DFT results

According to r²SCAN molecular dynamics, the Se primary knock-on atom (PKA) in tungsten diselenide (2H phase, W coordination 3, 150 atoms, 0 K, r2SCAN+rVV10 a and c, Miller-Bravais recoil direction [-0.18 -0.82 1 0.12], 50° from the nearest bond, impact parameter 0.8 Å relative to the W atom 4.1 Å ahead, one trajectory, recoil energy 51.4 eV) has a kinetic energy of the primary knock-on atom at 61.3 fs of 6.59 eV, a kinetic energy of the primary knock-on atom at 91.77 fs of 3.14 eV, a kinetic energy of the primary knock-on atom at 139.07 fs of 0.51 eV, a kinetic energy of the primary knock-on atom at 205.62 fs of 3.81 eV, a kinetic energy of the primary knock-on atom at 311.57 fs of 1.44 eV and a kinetic energy of the primary knock-on atom at 463.52 fs of 3.14 eV.
According to r²SCAN molecular dynamics, the N primary knock-on atom (PKA) in gallium(III) nitride [P63mc] (wurtzite, PKA bonded to 4 Ga, 192-atom supercell at 0 K, recoil direction [-0.37 1 -0.63 0.32], 20° from the direction to a bonded neighbor, impact parameter 0.7 Å with the Ga atom 1.8 Å ahead, single trajectory at a PKA energy of 29.7 eV) has a kinetic energy of the primary knock-on atom at 26.46 fs of 4.71 eV, a kinetic energy of the primary knock-on atom at 38.42 fs of 0.77 eV, a kinetic energy of the primary knock-on atom at 58.59 fs of 0.91 eV, a kinetic energy of the primary knock-on atom at 88.31 fs of 1.11 eV, a kinetic energy of the primary knock-on atom at 132.05 fs of 0.75 eV and a kinetic energy of the primary knock-on atom at 195.97 fs of 0.33 eV.
According to r²SCAN molecular dynamics, the Te primary knock-on atom (PKA) in antimony(III) telluride (tetradymite structure, site with 6 Sb neighbours, 140 atoms, T = 0 K, r2SCAN+rVV10 lattice, knock-on along [0.09 0.91 -1 -0.23] at 41° to the closest bond direction, path passing 0.9 Å from the Te atom 4.3 Å ahead, one run, E_PKA = 17.2 eV) has a kinetic energy of the primary knock-on atom at 80.01 fs of 2.45 eV, a kinetic energy of the primary knock-on atom at 119.78 fs of 0.25 eV, a kinetic energy of the primary knock-on atom at 180.48 fs of 0.53 eV, a kinetic energy of the primary knock-on atom at 262.98 fs of 1.25 eV, a kinetic energy of the primary knock-on atom at 397.98 fs of 0.19 eV and a kinetic energy of the primary knock-on atom at 592.98 fs of 0.18 eV.
According to r²SCAN molecular dynamics, the N primary knock-on atom (PKA) in boron nitride [F-43m] (29.7 eV transferred to an atom coordinated to 4 B, single event, 184 atoms per cell, 0 K, initial momentum along [0.17 -1 0.01], 48° off the direction to a bonded atom, N lying 3.6 Å downrange at a lateral offset of 0.6 Å) has a kinetic energy of the primary knock-on atom at 2.78 fs of 24.51 eV, a kinetic energy of the primary knock-on atom at 3.92 fs of 20.80 eV, a kinetic energy of the primary knock-on atom at 5.13 fs of 17.15 eV, a kinetic energy of the primary knock-on atom at 7.86 fs of 11.04 eV, a kinetic energy of the primary knock-on atom at 12.18 fs of 5.68 eV and a kinetic energy of the primary knock-on atom at 18.11 fs of 1.59 eV.